## bare monoclinic HfO2(001), C atom (bonded to 3 H and C; one of 2 alike) of intact adsorbed AlMe2(OiPr), coverage 0.95 per nm²
HSE06 ΔSCF on r2SCAN+rVV10 geometries results
remark: its lab check passed, but had no case like this; the surface is metastable, as it has a lower form; at best metastable, as a reacted form is lower; a bond of the surface opens
BE(C 1s) relative to E_vac of the surface prior to adsorption (single-line experimental calibration): 290.12 eV

## bare (0001) β-Si3N4, C atom (bonded to H and 2 C, and to Si of the surface) of intact adsorbed Ru(EtCp)2, adsorption density 0.67 nm⁻²
PBEsol ΔSCF on r2SCAN+rVV10 geometries results
remark: its lab check passed, but had no case like this; the surface is metastable, as it has a lower form; partly dissociated, with a bond stretched by over 18%
BE(C 1s) relative to E_vac of the surface prior to adsorption (single-line experimental calibration): 289.68 eV

## α-cristobalite SiO2(101) with 4.9 single silanols per nm², C atom (in C4H10AlO3; bonded to 2 H, O and C) of the adsorbed product of the step O-AlEt2* + O3 → O-AlEt(OOOEt)* (earlier: AlEt3 monomer binds at O-H and loses Et as C2H6), coverage 0.61 per nm²
PBEsol ΔSCF on r2SCAN+rVV10 geometries results
remark: its lab check passed, but had no case like this; the product may have lower forms
BE(C 1s) relative to E_vac of the surface prior to adsorption (single-line experimental calibration): 291.32 eV

## OH-terminated amorphous Al2O3 (7.2 OH nm⁻²), C atom (in C16H41HfN4; bonded to 2 H, N and C; C-N 1.46 Å, C-C 1.53 Å; one of 7 alike) of reacted Hf(NEt2)4 (turned into C16H41HfN4 (with H from the slab, on O)), adsorption density 0.45 nm⁻²
PBEsol ΔSCF on r2SCAN+rVV10 geometries results
remark: its lab check passed, but had no case like this; one small patch, and a learned potential made the glass; the surface is metastable, as it has a lower form; other products may be lower
BE(C 1s) relative to E_vac of the surface prior to adsorption (single-line experimental calibration): 290.34 eV